- Rb<sub>2</sub>Zn<sub>3</sub>Te<sub>4</sub> (Ibam): HSE06 with spin-orbit coupling HSE06 lowest direct band gap minus fundamental band gap, both including spin–orbit coupling 0.00 eV
- LuOF (P21/c): r2SCAN bulk modulus 142 GPa
- Li<sub>2</sub>PtSn (F-43m): r2SCAN total solar absorptance of a smooth, flat surface 22 %, −ε′/ε″ (633 nm) 4.20, R(633 nm) 88 %, visible light transmission (VLT) at 10 nm film thickness 67 %, variation of reflectance R with polarisation at 633 nm 0 points, mean interband contribution to Im ε between 800 and 2500 nm 16.4
- pyrochlore lutetium stannate, temperature: 300, mass of: Lu, mass: 45.0: Boltzmann equation in r2SCAN, with Lu's mass set to 45 directionally averaged κ<sub>L</sub> at 300 K from the r2SCAN phonon BTE with one element's mass altered 4.04 W m-1 K-1, maximum directional κ<sub>L</sub> at 300 K from the r2SCAN phonon Boltzmann transport equation with one element's mass modified 4.04 W m-1 K-1, lattice thermal conductivity along the least conductive direction at 300 K (BTE, r2SCAN, one element's atomic mass modified) 4.04 W m-1 K-1, lattice thermal conductivity anisotropy κ<sub>max</sub>/κ<sub>min</sub> at 300 K with one element's mass changed (BTE, r2SCAN) 1.00, mean phonon thermal conductivity of the isotopically pure crystal at 300 K from the Boltzmann transport equation in r2SCAN, with the mass of one element altered 4.05 W m-1 K-1, average phonon linewidth-to-frequency ratio at 300 K from the r2SCAN Boltzmann transport equation with the mass of one element modified 5.8 %
- SnH<sub>2</sub>B<sub>2</sub>O<sub>5</sub> (Cm), wavelength: 1064: at 1064 nm, r2SCAN carried to HSE06's gap by Miller's rule effective NLO coefficient at 1064 nm for optimised phase-matching angles 1.40 pm/V, phase-matched figure of merit d_eff²/n³ at 1064 nm 0.325 pm²/V², powder SHG coefficient at 1064 nm 1.46 pm/V, maximum SHG coefficient d for parallel pump and harmonic polarizations at 1064 nm 2.77 pm/V
- RbInGe (P6<sub>3</sub>/mmc): r2SCAN+rVV10 net magnetic moment μ 0.00 Bohr magnetons per atom
- K2CdSnO4 (C2): r2SCAN with spin-orbit coupling energy gap from the r2SCAN meta-GGA with spin-orbit interaction 2.22 eV
- BeAl2O4 (R32): r2SCAN static relative permittivity 4.3 [experiment: BeAl2O4 (chrysoberyl, Pnma): static permittivity = 8.93]
- anti-CdI2-type dititanium oxide: r2SCAN minimum over directions of the r2SCAN phonon-limited resistivity ρ at 300 K 12.32 μΩ-cm
- WCrCo<sub>2</sub>B<sub>2</sub> (Pmn2<sub>1</sub>): PBEsol ΔE<sub>f</sub> -0.44 eV/atom
- YCdInSn (Pmmm): r2SCAN calculated density 7.41 g/cc, decomposition energy (negative if stable) 10 meV atom⁻¹, E<sub>coh</sub> 3.20 eV/atom, DOS at the Fermi level 0.45 per eV per atom
- K<sub>3</sub>ScSi<sub>2</sub>O<sub>7</sub> (P6<sub>3</sub>/mmc): r2SCAN ΔE<sub>f</sub> -2.92 eV/atom
- Co<sub>2</sub>VSi (Fm-3m): phonons alone in PBEsol, with the spins held in order, at 300 K intrinsic (phonon-limited) resistivity ρ at 300 K 64.56 μΩ-cm, mean free path of conduction electrons at 300 K limited by lattice vibrations alone 1.9 nm
- BeSnB<sub>2</sub>O<sub>5</sub> (P2<sub>1</sub>/c): r2SCAN ΔE<sub>f</sub> -2.38 eV/atom
- Mo2O8RbSb (No. 13): r2SCAN mean atomic volume 16.6 A^3/atom
- BaIr<sub>2</sub>H<sub>7</sub> (Cmmm): PBEsol mean atomic volume 9.3 A^3/atom